{"formula": "isolated system of one neutral chlorine atom and one neutral rhodium atom", "case": "zero of energy at infinitely separated atoms, lowest electronic state obtained", "xc": "scalar-relativistic LDA", "remark": "not checked against measurements", "E_int at R = 1.2 Å [eV]": 36.12, "E_int at R = 1.3 Å [eV]": 20.83, "E_int at R = 1.4 Å [eV]": 11.08, "E_int at R = 1.5 Å [eV]": 4.815, "E_int at R = 1.6 Å [eV]": 0.822, "E_int at R = 1.8 Å [eV]": -3.154}
{"formula": "amorphous InGaZnO4 (cooled at 3 K/ps)", "case": "O atom (neighbours Zn at 1.91 Å (which has 4 O), Zn at 1.93 Å (5 O), In at 2.10 Å (5 O); 3.64 Å from the defect) at an O vacancy holding one H (charge +1; as H on metal; the missing O was bonded to 2 In, 1 Ga and 1 Zn; nearest metals In at 2.1 Å, Zn at 2.2 Å, Ga at 2.2 Å, In at 2.8 Å and Ga at 3.3 Å)", "xc": "r2SCAN", "remark": "such values missed their lab check; a learned potential made the glass; includes a lasting rearrangement of the glass; the sign means little, as η is near 1", "¹⁷O C_Q [MHz]": 3.59, "asymmetry parameter of the nuclear quadrupole interaction": 0.95}